Simulation summary

Formula; Space group; Theory; Net moment [μB per atom]
NbRhP; Pnma; r2SCANh; 0.07